r2SCAN meta-GGA run on Ho2O2(CN2) [P-3m1] finished: ρ_calc = 7.01 g/cc, energy above the lowest-energy combination of other phases = -70 meV atom⁻¹
GGA-PBE run on CaOsBeH6 [P3m1] finished: ρ_calc = 4.10 g/cc, energy above the lowest-energy combination of other phases = 42 meV atom⁻¹, cohesive energy = 3.37 eV per atom